Computed values

When AgVOF4 (space group P21/c) is calculated with DFT (r2SCAN), the elastic stiffness C44 is 12.5 GPa, the elastic stiffness C55 is 8.2 GPa, the elastic stiffness C66 is 15.4 GPa, the elastic stiffness C15 is 5.4 GPa, the elastic stiffness C25 is 3.8 GPa and the elastic stiffness C35 is 3.2 GPa.
We ran DFT (r2SCAN) on Zn<sub>5</sub>NbTi<sub>6</sub> (space group Cmmm) and found that its elastic stiffness C11 is 222 GPa, its elastic stiffness C12 is 41.3 GPa, its elastic stiffness C13 is 110 GPa, its elastic stiffness C22 is 220 GPa, its elastic stiffness C23 is 101 GPa and its elastic stiffness C33 is 149 GPa.
When ZnPtTa (space group P-62m) is calculated with DFT (r2SCAN), the elastic stiffness C11 is 370 GPa, the elastic stiffness C12 is 159 GPa, the elastic stiffness C13 is 143 GPa, the elastic stiffness C33 is 332 GPa and the elastic stiffness C44 is 83.3 GPa.
We ran DFT (r2SCAN) on SnGaIn (space group Fmmm) (remark: elastically unstable) and found that its elastic stiffness C44 is 0.4 GPa, its elastic stiffness C55 is -0.6 GPa and its elastic stiffness C66 is -0.8 GPa.
We ran DFT (r2SCAN) on Rb4CuSi2O7 (space group P-1) and found that its elastic stiffness C45 is -0.5 GPa, its elastic stiffness C46 is 0.4 GPa and its elastic stiffness C56 is 0.6 GPa.
We ran r2SCAN+rVV10 on Ba4OI6 (space group P63mc) and found that its elastic stiffness C11 is 44.3 GPa, its elastic stiffness C12 is 18.8 GPa, its elastic stiffness C13 is 17.8 GPa, its elastic stiffness C33 is 36.6 GPa and its elastic stiffness C44 is 10.7 GPa.
We ran DFT (r2SCAN) on ZnNi<sub>4</sub>Y<sub>2</sub>As<sub>3</sub> (space group P-4m2) and found that its elastic stiffness C11 is 219 GPa, its elastic stiffness C12 is 69.8 GPa, its elastic stiffness C13 is 116 GPa, its elastic stiffness C33 is 188 GPa, its elastic stiffness C44 is 66.6 GPa and its elastic stiffness C66 is 46.8 GPa.
We ran DFT (r2SCAN) on RhScGe (space group Pnma) and found that its elastic stiffness C44 is 76.4 GPa, its elastic stiffness C55 is 68.4 GPa and its elastic stiffness C66 is 75.5 GPa.